Calculations on orthorhombic TiO2 (titanium(IV) oxide) (Pnma, No. 62) with DFT-PBE yield an energy relative to the rutile structure of -12.14 meV/atom.